At the r2SCAN level, the (11-20) face of InAl2N3 (P3m1) (6.5 Å film) shows an IP of 5.45 eV.